First-principles data

Within r²SCAN, an O atom (bonded to 3 In and 1 Zn; 3.91 Å from the defect) at an O vacancy with one H 3.5 Å away (charge -1; as H on metal; the missing O was bonded to 2 In and 1 Ga; the metals nearest to the vacant site are In at 1.7 Å, In at 1.8 Å, In at 2.1 Å, In at 3.0 Å and In at 3.6 Å) in a-In–Ga–Zn–O with cation ratio In:Ga:Zn = 4:1:1 (remark: such values missed their lab check; a learned potential made the glass; it may ionize in a larger cell; metals trap two of the electrons, and in HSE06 such forms are almost never as stable as charge +1) is found to have a quadrupole coupling C_Q of ¹⁷O of 2.42 MHz and a field-gradient asymmetry η of 0.85. Within r2SCAN with semicore states, an O atom (bonded to 2 Ga and 1 Zn at 1.86 to 1.95 Å) in a-In–Ga–Zn–O with cation ratio In:Ga:Zn = 2:3:1 (defect-free, quenched sample 7) (remark: such values missed their lab check; a learned potential made the glass) is found to have a quadrupole coupling C_Q of ¹⁷O of 5.07 MHz. Within HSE06 on r2SCAN geometries, an O atom (bonded to 3 In and 1 Zn; 3.62 Å from the defect) at an O vacancy (charge 0; the missing O was bonded to 3 In; nearest metals In at 1.9 Å, In at 2.0 Å, In at 2.5 Å, Zn at 3.0 Å and Zn at 3.1 Å) in a-In-Zn-O (cation ratio In:Zn = 2:1) (remark: such values missed their lab check; a learned potential made the glass) is found to have a quadrupole coupling C_Q of ¹⁷O of 3.99 MHz. Within r2SCAN with semicore states, an O atom (bonded to 1 In and 3 Zn at 1.92 to 2.30 Å) in amorphous In-Ga-Zn oxide (In:Ga:Zn = 10:1:1) (defect-free, quenched sample 5) (remark: such values missed their lab check; a learned potential made the glass) is found to have a quadrupole coupling C_Q of ¹⁷O of -2.07 MHz. Within r²SCAN, an O atom (bonded to 3 Ga; 2.56 Å from the defect) (the lower in coupling of 2 such) at an O vacancy holding one H (charge +1; as H on metal; the missing O was bonded to 3 Ga; nearest metals Ga at 1.7 Å, Ga at 2.1 Å, Ga at 2.3 Å, Ga at 3.3 Å and Ga at 3.3 Å) in amorphous Ga2O3 (remark: such values missed their lab check; a learned potential made the glass) is found to have a quadrupole coupling C_Q of ¹⁷O of 5.26 MHz and a field-gradient asymmetry η of 0.39. Within r2SCAN with semicore states, an O atom (bonded to 3 In and 1 Ga at 2.08 to 2.15 Å) in a-In-Ga-O (cation ratio In:Ga = 2:1) (defect-free, quenched sample 8) (remark: such values missed their lab check; a learned potential made the glass) is found to have a quadrupole coupling C_Q of ¹⁷O of -2.62 MHz. Within LAK on r2SCAN geometries, an O atom (bonded to 2 In, 1 Ga and 1 Zn; to 1 In, 1 Ga and 1 Zn without the defect; 3.90 Å from the defect) at an O vacancy holding one H (charge -1; as H on metal; the missing O was bonded to 2 Ga; nearest metals Ga at 1.9 Å, Ga at 2.3 Å, Zn at 2.6 Å, Ga at 2.9 Å and Zn at 3.0 Å) in a-In–Ga–Zn–O with cation ratio In:Ga:Zn = 1:4:1 (remark: such values missed their lab check; a learned potential made the glass; metals trap two of the electrons, and in HSE06 such forms are almost never as stable as charge +1; the sign means little, as η is near 1) is found to have a quadrupole coupling C_Q of ¹⁷O of -3.30 MHz. An O atom (bonded to 1 Ga and 2 Zn; 2.84 Å from the defect) at an O vacancy (charge +2; the missing O was bonded to 2 Ga and 1 Zn; nearest metals Zn at 2.2 Å, Ga at 2.9 Å, Ga at 3.4 Å, Ga at 3.4 Å and Zn at 3.4 Å) in a-Ga-Zn-O (cation ratio Ga:Zn = 2:1) was studied in r²SCAN (remark: such values missed their lab check; a learned potential made the glass; includes a lasting rearrangement of the glass), where its quadrupole coupling C_Q of ¹⁷O equals 4.59 MHz and its field-gradient asymmetry η equals 0.39. An O atom (bonded to 3 Ga and 1 Zn at 1.89 to 2.27 Å) in amorphous Ga-Zn oxide (Ga:Zn = 5:1) (defect-free, quenched sample 7) was studied in LAK on r2SCAN geometries (remark: such values missed their lab check; a learned potential made the glass), where its quadrupole coupling C_Q of ¹⁷O equals 4.10 MHz. Within LAK on r2SCAN geometries, an O atom (bonded to 2 In and 1 Ga; 3.34 Å from the defect) at interstitial H (charge +1; as a hydroxyl; nearest metals In at 2.7 Å, In at 2.7 Å, In at 2.8 Å, Ga at 3.0 Å and Ga at 3.4 Å) in a-In-Ga-O (cation ratio In:Ga = 1:1) (remark: such values missed their lab check; a learned potential made the glass; the sign means little, as η is near 1) is found to have a quadrupole coupling C_Q of ¹⁷O of 4.15 MHz. Within r²SCAN, an O atom (bonded to 1 Ga and 3 Zn; 3.45 Å from the defect) at an O vacancy (charge 0; the missing O was bonded to 4 Zn; nearest metals Zn at 1.6 Å, Zn at 1.8 Å, Zn at 1.8 Å, Zn at 2.9 Å and Zn at 3.1 Å) in a-In–Ga–Zn–O with cation ratio In:Ga:Zn = 1:3:6 (remark: such values missed their lab check; a learned potential made the glass) is found to have a quadrupole coupling C_Q of ¹⁷O of 3.15 MHz and a field-gradient asymmetry η of 0.49. An O atom (bonded to 2 Ga and 2 Zn at 1.86 to 2.24 Å) in a-Ga-Zn-O (cation ratio Ga:Zn = 1:2) (defect-free, quenched sample 4) was studied in LAK on r2SCAN geometries (remark: such values missed their lab check; a learned potential made the glass), where its quadrupole coupling C_Q of ¹⁷O equals -3.41 MHz. An O atom (bonded to 2 In, 1 Ga and 1 Zn at 1.90 to 2.33 Å) in a-In–Ga–Zn–O with cation ratio In:Ga:Zn = 3:1:1 (defect-free, quenched sample 8) was studied in LAK on r2SCAN geometries (remark: such values missed their lab check; a learned potential made the glass), where its quadrupole coupling C_Q of ¹⁷O equals 2.77 MHz. An O atom (bonded to 3 In; 2.87 Å from the defect) at an O vacancy holding one H (charge +1; as H on metal; the missing O was bonded to 2 In and 2 Zn; nearest metals In at 1.9 Å, Zn at 2.0 Å, Zn at 2.4 Å, In at 2.6 Å and Ga at 3.5 Å) in a-In–Ga–Zn–O with cation ratio In:Ga:Zn = 5:1:3 was studied in LAK on r2SCAN geometries (remark: such values missed their lab check; a learned potential made the glass), where its quadrupole coupling C_Q of ¹⁷O equals 4.67 MHz. Within LAK on r2SCAN geometries, an O atom (bonded to 4 Zn; 3.44 Å from the defect) at interstitial H (charge -1; as H on metal; nearest metals Zn at 1.7 Å, Zn at 1.8 Å, Zn at 2.9 Å, Zn at 3.0 Å and Ga at 3.1 Å) in a-Ga-Zn-O (cation ratio Ga:Zn = 1:5) (remark: such values missed their lab check; a learned potential made the glass; usually not the lowest form at this charge) is found to have a quadrupole coupling C_Q of ¹⁷O of 2.45 MHz. An O atom (bonded to 2 In and 2 Zn; 3.65 Å from the defect) at an O vacancy holding two H (charge +2; as one H on metal and a hydroxyl; the missing O was bonded to 4 Zn; nearest metals Zn at 1.9 Å, Zn at 2.0 Å, Zn at 2.2 Å, Zn at 2.4 Å and Zn at 2.7 Å) in a-In-Zn-O (cation ratio In:Zn = 1:5) was studied in r²SCAN (remark: such values missed their lab check; a learned potential made the glass), where its quadrupole coupling C_Q of ¹⁷O equals 1.81 MHz and its field-gradient asymmetry η equals 0.55. An O atom (bonded to 4 Zn; 3.94 Å from the defect) at an O vacancy holding two H (charge +2; as one H on metal and a hydroxyl; the missing O was bonded to 2 In and 2 Zn; nearest metals Zn at 1.9 Å, In at 2.2 Å, In at 2.5 Å, Zn at 2.6 Å and Ga at 3.3 Å) in a-In–Ga–Zn–O with cation ratio In:Ga:Zn = 1:1:2 was studied in HSE06 on r2SCAN geometries (remark: such values missed their lab check; a learned potential made the glass; the sign means little, as η is near 1), where its quadrupole coupling C_Q of ¹⁷O equals -1.99 MHz. Within r²SCAN, an O atom (bonded to 3 In and 1 Zn; 2.75 Å from the defect) at an O vacancy with one H 2.6 Å away (charge -1; as H on metal; the missing O was bonded to 2 In and 2 Zn; the metals nearest to the vacant site are In at 1.6 Å, In at 1.9 Å, Zn at 2.6 Å, Zn at 2.7 Å and Zn at 2.9 Å) in amorphous In-Ga-Zn oxide (In:Ga:Zn = 5:1:6) (remark: such values missed their lab check; a learned potential made the glass; it may ionize in a larger cell; metals trap two of the electrons, and in HSE06 such forms are almost never as stable as charge +1) is found to have a quadrupole coupling C_Q of ¹⁷O of 1.67 MHz and a field-gradient asymmetry η of 0.77. An O atom (bonded to 3 In; 2.55 Å from the defect) at interstitial H (charge -1; as H on metal; nearest metals In at 1.9 Å, In at 2.0 Å, In at 2.9 Å, In at 3.3 Å and In at 3.4 Å) in a-In$_2$O$_3$ was studied in HSE06 on r2SCAN geometries (remark: such values missed their lab check; a learned potential made the glass; the structure isn't a minimum in HSE06; usually not the lowest form at this charge), where its quadrupole coupling C_Q of ¹⁷O equals 4.73 MHz. An O atom (bonded to 1 In and 2 Ga; 2.40 Å from the defect) at an O vacancy (charge +2; the missing O was bonded to 1 In and 2 Ga; nearest metals Ga at 2.0 Å, Ga at 2.1 Å, In at 2.2 Å, Ga at 3.3 Å and Ga at 3.5 Å) in amorphous In-Ga oxide (In:Ga = 1:2) was studied in r²SCAN (remark: such values missed their lab check; a learned potential made the glass), where its quadrupole coupling C_Q of ¹⁷O equals 6.16 MHz and its field-gradient asymmetry η equals 0.35. An O atom (bonded to 3 In; to 4 In without the defect; 3.05 Å from the defect) at an O vacancy (charge +2; the missing O was bonded to 1 In and 2 Zn; nearest metals In at 2.2 Å, Zn at 2.3 Å, Zn at 2.5 Å, In at 3.2 Å and In at 3.7 Å) in a-In-Zn-O (cation ratio In:Zn = 5:1) was studied in r²SCAN (remark: such values missed their lab check; a learned potential made the glass), where its quadrupole coupling C_Q of ¹⁷O equals -3.91 MHz and its field-gradient asymmetry η equals 0.88. Within LAK on r2SCAN geometries, an O atom (bonded to 2 In and 2 Zn; 2.76 Å from the defect) at an O vacancy (charge +2; the missing O was bonded to 2 In and 2 Zn; nearest metals Zn at 2.2 Å, Zn at 2.7 Å, In at 2.8 Å, In at 3.0 Å and Zn at 3.1 Å) in a-In-Zn-O (cation ratio In:Zn = 1:2) (remark: such values missed their lab check; a learned potential made the glass) is found to have a quadrupole coupling C_Q of ¹⁷O of -1.64 MHz. Within LAK on r2SCAN geometries, an O atom (bonded to 3 In and 1 Zn at 2.09 to 2.23 Å) in a-In–Ga–Zn–O with cation ratio In:Ga:Zn = 3:2:1 (defect-free, quenched sample 5) (remark: such values missed their lab check; a learned potential made the glass) is found to have a quadrupole coupling C_Q of ¹⁷O of 1.88 MHz. Within r²SCAN, an O atom (bonded to 1 Ga and 2 Zn; 2.81 Å from the defect) at an O vacancy holding two H (charge +2; as one H on metal and a hydroxyl; the missing O was bonded to 1 Ga and 2 Zn; nearest metals Ga at 1.7 Å, Zn at 2.1 Å, Zn at 2.1 Å, Zn at 2.9 Å and Zn at 3.8 Å) in amorphous Ga-Zn oxide (Ga:Zn = 1:1) (remark: such values missed their lab check; a learned potential made the glass; the sign means little, as η is near 1) is found to have a quadrupole coupling C_Q of ¹⁷O of 4.65 MHz and a field-gradient asymmetry η of 0.92. An O atom (bonded to 2 Ga at 1.82 to 1.85 Å) in a-In-Ga-O (cation ratio In:Ga = 1:5) (defect-free, quenched sample 5) was studied in r2SCAN with semicore states (remark: such values missed their lab check; a learned potential made the glass), where its quadrupole coupling C_Q of ¹⁷O equals 5.67 MHz. An O atom (bonded to 4 In at 2.07 to 2.29 Å) in amorphous In-Ga oxide (In:Ga = 3:1) (defect-free, quenched sample 8) was studied in LAK on r2SCAN geometries (remark: such values missed their lab check; a learned potential made the glass), where its quadrupole coupling C_Q of ¹⁷O equals 1.97 MHz. An O atom (bonded to 4 In; 3.30 Å from the defect) at an O vacancy holding one H (charge -1; as H on metal; the missing O was bonded to 1 In, 1 Ga and 1 Zn; nearest metals Ga at 1.8 Å, Zn at 1.9 Å, Zn at 2.5 Å, In at 2.7 Å and Ga at 3.6 Å) in a-In–Ga–Zn–O with cation ratio In:Ga:Zn = 2:1:2 was studied in HSE06 on r2SCAN geometries (remark: such values missed their lab check; a learned potential made the glass; it may ionize in a larger cell; metals trap two of the electrons, and in HSE06 such forms are almost never as stable as charge +1), where its quadrupole coupling C_Q of ¹⁷O equals -2.65 MHz. Within LAK on r2SCAN geometries, an O atom (bonded to 1 In, 1 Ga and 1 Zn; 3.16 Å from the defect) at interstitial H (charge -1; as H on metal; nearest metals Zn at 1.6 Å, Zn at 1.8 Å, Zn at 2.9 Å, In at 3.3 Å and Ga at 3.5 Å) in amorphous In-Ga-Zn oxide (In:Ga:Zn = 1:2:1) (remark: such values missed their lab check; a learned potential made the glass; usually not the lowest form at this charge; includes a lasting rearrangement of the glass) is found to have a quadrupole coupling C_Q of ¹⁷O of 5.03 MHz. An O atom (bonded to 1 Ga and 3 Zn at 1.93 to 2.07 Å) in a-In–Ga–Zn–O with cation ratio In:Ga:Zn = 1:1:4 (defect-free, quenched sample 6) was studied in r2SCAN with semicore states (remark: such values missed their lab check; a learned potential made the glass), where its quadrupole coupling C_Q of ¹⁷O equals 1.68 MHz. An O atom (bonded to 3 In and 1 Ga; 3.21 Å from the defect) at interstitial H (charge -1; as H on metal; nearest metals In at 1.8 Å, Zn at 2.5 Å, Ga at 2.9 Å, In at 3.1 Å and Ga at 3.1 Å) in amorphous InGaZnO4 (cooled at 3 K/ps) was studied in HSE06 on r2SCAN geometries (remark: such values missed their lab check; a learned potential made the glass; usually not the lowest form at this charge; includes a lasting rearrangement of the glass), where its quadrupole coupling C_Q of ¹⁷O equals 2.27 MHz.